At the PET-MAD-S 1.6 (machine-learned potential) level, AlBNSb (space group R3m, no. 160) shows a volume of 15.1 Å^3/atom.